Simulation summary

HfZnAs2 (P3m1)
functional: r²SCAN+rVV10
heat of formation: -0.6 eV atom⁻¹

Sc2AlB2 (P63/mmc)
functional: r²SCAN+rVV10
heat of formation: -0.6 eV atom⁻¹